Computed values

compound & symmetry & method & CIE 1976 lightness & CIELAB a* & CIE b* & C* (CIELAB color) \\
\hline
YIr2Al4 & Pnma & r²SCAN & 80 & 0.00 & 9 & 9 \\
orthorhombic Sc-Rh-Pd compound Sc2RhPd5 & No. 55 & r²SCAN & 80 & -4 & -8 & 9 \\
Ti3TaMo8 & Immm & r²SCAN & 81 & 1 & -1 & 1 \\
orthorhombic Tm-Os compound Tm3Os & No. 62 & r²SCAN & 77 & -1 & 1 & 1 \\
rhombohedral barium palladium copper antimonide BaPd4CuSb2 & No. 166 & r²SCAN & 77 & -3 & 9 & 9 \\
hexagonal La-Cu-Au compound LaCuAu & No. 187 & r²SCAN & 78 & 16 & 11 & 19 \\
orthorhombic ordered PdSn0.5Ge0.5 & No. 26 & r²SCAN & 82 & -1 & 1 & 2 \\
monoclinic Bi4As3S & No. 6 & r2SCAN+rVV10 & 90 & -1 & -1 & 1 \\
Li4CeCu3F12 & Im-3 & r2SCAN+U & 29 & -1 & -1 & 1 \\
tetragonal Ca-Cu-Ag-Ga compound CaCuAgGa2 & No. 119 & r²SCAN & 86 & -2 & 11 & 11 \\
trigonal lanthanum scandium phosphide La2ScP3 & No. 164 & r²SCAN & 66 & 1 & 0.00 & 1 \\
rhombohedral Sc-Mg-Au-Al compound ScMg2Au4Al & No. 166 & r²SCAN & 86 & -2 & 2 & 3 \\